crystal; symmetry; system; functional; remark; calculated band gap [eV]; experiment
FeNiGe; P63/mmc; +0.8% biaxial strain in the (11-20) plane; DFT (PBE); -; 0.00; -
ordered GaSe0.5S0.5; -; two-dimensional crystal; PBEsol+SOC; -; 2.23; -
cubic molybdenum hexafluoride; Im-3m; -; DFT (r2SCAN); -; 4.59; -
MnP-type iron monophosphide; Pnma; (010) in-plane biaxial strain of +1%; WC; -; 0.00; -
Pb3C2Ge; P3m1; (0001) in-plane biaxial strain of +0.75%; WC; -; 0.00; -
alpha-magnesium antimonide; -; -; r²SCAN+D3(BJ); -; 0.53; band gap 0.82 eV (α, 298 K)
ordered Sc0.5In0.5N; R-3m; -; WC; -; 1.84; -
ordered MoS0.25Se0.25Te1.5; P3m1; -; DFT (LDA); doubtful: the gap is so narrow that the bands may be crossed or inverted; 0.03; -
WSSe; -; two-dimensional crystal; hybrid DFT (HSE06); -; 2.24; -
LuYO3; P3m1; -; DFT (r2SCAN); -; 4.90; -
Y4P2Te3; P-43m; -; revPBE; -; 0.35; -
ordered Mg0.5Zn0.5Sc2O4; F-43m; fixed MgZnGa4O8 cell; DFT (PBE); -; 3.79; -
orthorhombic zinc silicon nitride; Pna21; (010) in-plane biaxial strain of -2%; DFT (PBE); -; 3.33; -
ordered Mg0.5Zn0.5SnO3; R3; -; hybrid DFT (HSE06); -; 3.78; -
CoNi2Ge6; I4/mmm; fixed CoNi2Si6 cell; PW91; -; 0.00; -
LiBiO2; R-3m; -; DFT (PBE); -; 1.16; -